Task: estimate the PBEsol on HSE06 geometries result for an O vacancy with 2 Al in place of 2 Hf beside it (charge -2; 1.3 Å into the monoclinic HfO2 from the interface; nearest its centre are Al at 1.2 Å, Al at 1.6 Å and O at 2.4 Å) in a stack of monoclinic HfO$_2$(001) film on an amorphous SiO$_2$ substrate (remark: atoms' shifts narrowly missed their lab check; one small model of the interface; includes a wider rearrangement of the stack).
Answer: initial-state Hf 4f binding energy shift due to the defect, for a single atom 4.7 Å from the defect centre -0.45 eV